First-principles data

amorphous Ga2O3, O atom (of a hydroxyl; neighbours Ga at 1.87 Å (which has 4 O), Ga at 1.89 Å (4 O); H at 0.975 Å; 0.98 Å from the defect) at an O vacancy holding two H (charge +2; as one H on metal and a hydroxyl; the missing O was bonded to 3 Ga; nearest metals Ga at 1.8 Å, Ga at 1.9 Å, Ga at 2.4 Å, Ga at 3.1 Å and Ga at 3.5 Å) | HSE06 ΔSCF on r2SCAN geometries (remark: a learned potential made the glass; without the cell's charged background, about 0.2 eV higher per unit of positive charge) | ΔEB(O 1s) with respect to the pristine-film O average 1.10 eV
amorphous indium-gallium oxide (1:5 In:Ga), O atom (bonded to 3 Ga; to 1 In and 2 Ga without the defect; 3.76 Å from the defect) at interstitial H (charge -1; as a hydroxyl; nearest metals Ga at 2.5 Å, In at 2.5 Å, Ga at 2.5 Å, Ga at 2.8 Å and In at 2.9 Å) | DFT (r2SCAN) (remark: such values missed their lab check; a learned potential made the glass; metals trap two of the electrons, and in HSE06 such forms are almost never as stable as charge +1) | C_Q (e²qQ/h) of ¹⁷O 5.47 MHz | EFG asymmetry parameter η 0.02
adsorbate-free Al(111), surface Al atom (bonded to 9 Al, and to Ga of the adsorbate; 0.1 Å above the adsorbate-free surface's top heavy atom; one of 2 alike) beside reacted GaMe3 (split into C2H6Ga (on Al) and CH3 (on Al)), coverage 0.91 per nm² | r2SCAN ΔSCF on r2SCAN+rVV10 geometries (remark: its lab check passed, but had no case like this; other products may be lower) | aluminum 2p3/2 electron binding energy below the Fermi level after calibration against a single experimental peak 72.49 eV | EB(Al 2p3/2) − EB(substrate Al 2p3/2) -0.16 eV | Al 2p3/2 initial-state shift vs. the substrate line -0.12 eV | screening component of the substrate-referenced aluminum 2p3/2 binding-energy shift -0.04 eV
P at the Σ13 (510) symmetric tilt grain boundary about [001] in bcc Mo, one solute atom per 0.76 nm² | DFT (r2SCAN) (remark: not checked against measurements) | solute segregation energy at the fracture surface, lowest-energy site of both surfaces, relative to a substitutional site in bulk Mo (negative means attraction to the surface) -3.45 eV
wurtzite AlN with Mg on 18.8% of the cation sites and compensating vacancies on 6.25% of the N sites, stress-free, one quasi-random Al39Mg9N45 cell | hybrid DFT (HSE06) | static dielectric constant perpendicular to c at fixed strain 7.84 | static dielectric constant parallel to c at constant strain, ε∥^S 9.68
amorphous In-Ga-Zn oxide (In:Ga:Zn = 2:3:1), In atom (with a share of the trapped electrons; neighbours O at 2.13, 2.19, 2.21 and 2.34 Å; nearest metal Ga at 2.72 Å; 2.93 Å from the defect) at interstitial H (charge -1; as a hydroxyl; nearest metals Zn at 2.4 Å, In at 2.5 Å, In at 2.5 Å, In at 2.6 Å and In at 2.9 Å) | HSE06 ΔSCF on r2SCAN geometries (remark: not checked against measurements; a learned potential made the glass; metals trap two of the electrons, and in HSE06 such forms are almost never as stable as charge +1; includes a lasting rearrangement of the glass; without the cell's charged background, about 0.2 eV higher per unit of positive charge) | ΔEB(In 3d) with respect to the pristine-film In average -0.39 eV
bilayer of α-In2Se3-type In2S3 (fourfold side down) on α-In2Se3-type In2S3 (fourfold side up) in AcBbA AbBcA stacking, sites lettered from the bottom, anions in capitals | r2SCAN+rVV10 (remark: not checked against measurements; a layer's own planes slip at some shifts, so it may keep its form only by symmetry) | bilayer energy minus that of the AcBbA BcCaB stacking order 88.88 meV per unit cell | distance from the top atomic plane of the lower layer to the bottom atomic plane of the upper layer 3.800 Å
the reaction AlH3(N(CH3)3)* → AlH3* + N(CH3)3* on Al/Ni-terminated NiAl(110) precovered with 1.8 (Cp) per nm², 1.64 nm² cell | optB88-vdW//rev-vdW-DF2 (remark: the same calculation in rev-vdW-DF2 missed its lab check on clean surfaces' barriers; only an estimate, as no saddle converged) | barrier height from the adsorbed reactant to the transition state 0.74 eV | ETS relative to the gas-phase reactant -1.06 eV
the reaction Ir(hfac)(CO)2* → Ir(hfac)(CO)* + CO* on Ir(211), hfac: hexafluoroacetylacetonate | RPBE//rev-vdW-DF2 (remark: this method puts whole depositions too far uphill) | surface reaction energy ΔE, each adsorbate in its own cell -0.80 eV
amorphous indium gallium zinc oxide with an atomic ratio of In:Ga:Zn = 1:1:4, O atom (bonded to 1 In, 1 Ga and 2 Zn; 3.96 Å from the defect) at interstitial H (charge +1; as a hydroxyl; nearest metals Zn at 2.5 Å, Zn at 2.5 Å, In at 2.6 Å, Zn at 2.7 Å and In at 2.7 Å) | DFT (r2SCAN) (remark: such values missed their lab check; a learned potential made the glass; includes a lasting rearrangement of the glass) | C_Q (e²qQ/h) of ¹⁷O 3.74 MHz | EFG asymmetry parameter η 0.46
amorphous In-Zn oxide (In:Zn = 1:1), Zn atom (bonded to 4 O; 3.87 Å from the defect) at an O vacancy (charge 0; the missing O was bonded to 3 In and 1 Zn; nearest metals Zn at 1.9 Å, In at 2.1 Å, In at 2.2 Å, In at 2.7 Å and Zn at 3.3 Å) | DFT (r2SCAN) (remark: such values missed their lab check; a learned potential made the glass; the structure isn't a minimum in HSE06; it may ionize in a larger cell) | ⁶⁷Zn quadrupolar coupling constant C_Q 19.5 MHz | EFG asymmetry parameter η 0.72
polar orthorhombic (space group No. 29) Hf0.5Zr0.5O2 co-substituted with Al (6.25% of cation sites) and Si (3.12% of cation sites) plus compensating O-site vacancies (1.56% of O sites), stress-free, one quasi-random Zr15Hf14Al2SiO63 cell, single domain, axis 1 the long one and 3 along the polarization as counted from fluorite | DFT (r2SCAN) (remark: not checked against measurements; the polar phase is strongly distorted) | piezoelectric modulus e33 -1.59 C m⁻² | piezoelectric modulus e31 -2.04 C m⁻² | piezoelectric modulus e32 -1.52 C m⁻² | piezoelectric modulus e15 -0.40 C m⁻² | piezoelectric modulus e24 0.81 C m⁻²
nitrogen incorporated in place of oxygen in a low-density amorphous InGaZnO4 network (mass density 5.53 g/cm³), at an O site originally bonded to In at 2.13 Å, In at 2.16 Å, In at 2.22 Å, In at 2.34 Å | DD-PBE0 (remark: a learned potential made the glass; not checked against measurements, and a related check on crystals missed; one site in one model) | O-vacancy filling reaction energy vs. ½N2 (q_empty = 0, q_filled = -1, EF at CBM, favorable below zero) -0.12 eV | O-vacancy filling reaction energy vs. ½N2 (q_empty = +2, q_filled = -1, EF at CBM, favorable below zero) -2.27 eV
gas-phase dissociative electron attachment e⁻ + MoO(Me-amd) → Mo(Me-amd) + O⁻, Me-amd: N,N'-dimethylacetamidinato | B2GP-PLYP-D3(BJ)//ωB97X-D3(BJ) (remark: not checked against measurements) | thermochemical reaction threshold ΔE(0 K) 6.02 eV
gas-phase reaction Ge(vinyl)4 → Ge(vinyl)3 + vinyl | PBE0-D3(BJ) (remark: not checked against measurements) | BDE_298 339.9 kJ mol⁻¹ | entropy of reaction, ΔS_rxn (T = 298 K, P = 1 bar) 181 J/(mol K)
EI fragmentation BF2(OH2) + e⁻ → [H2O]⁺ + BF2 + 2e⁻ (gas phase) | r2SCAN-D4//ωB97X-D3(BJ) (remark: not checked against measurements) | thermochemical reaction threshold ΔE(0 K) 12.65 eV
gaseous SnCl2(NHMe2), name: dichloro(dimethylamine)tin | ωB97M-V//ωB97X-D3(BJ) | energy change of the cation on relaxation from the neutral geometry -0.49 eV
the fcc Cu(111) / 12 H atoms per nm² / fcc Cu(111) junction, listed from the bottom up, close-packed rows parallel, the two leads aligned | DFT (r2SCAN) (remark: an idealized interface) | areal Bader charge density of the H -3.4 e/nm²
one tantalum atom substituting for silicon in the uppermost plane of the silicon-terminated (112) face of tetragonal WSi2 | rev-vdW-DF2 (remark: this method missed its lab check on pure metals) | formation energy of substitutional Ta on the Si site (referenced to the elemental solids) 1.36 eV | ΔE_seg (this site minus the equivalent site at 4.4 Å depth) -0.16 eV
single Re atom on suspended graphene with one C vacancy and N substituted at all 3 rim sites | rev-vdW-DF2 on r2SCAN+rVV10 geometries (remark: the same calculation in r2SCAN+rVV10 missed its lab check) | energy of the penetration transition state referenced to the adatom on the pristine sheet -2.56 eV
gas-phase dissociative ionization e⁻ + CoCp(C2H4) → CoCp + C2H4⁺ + 2 e⁻ | ωB97M-V//ωB97X-D3(BJ) (remark: not checked against measurements) | thermochemical reaction threshold ΔE(0 K) 11.93 eV
tetragonal MoSi2 [I4/mmm], tungsten interstitial (W_{i}) | RPBE on r2SCAN geometries (remark: not checked against measurements; may not be converged with the cell's size; it pushes an atom of Mo off its site) | impurity formation energy of W with μ_W = E_bulk(W) 7.49 eV
gaseous bis(acetylacetonato)platinum (Pt(acac)2), Pt atom (bonded to 4 O), isolated molecule | r2SCAN on r2SCAN+rVV10 geometries | Q_Bader of Pt (ground state) 0.94 e | Bader charge on core-ionised Pt, counting the hole's positive charge 1.14 e
gas-phase dissociative ionization e⁻ + LaMe2 → LaMe⁺ + CH3 + 2 e⁻ | PBE0-D3(BJ)//ωB97X-D3(BJ) (remark: not checked against measurements) | thermochemical reaction threshold ΔE(0 K) 7.91 eV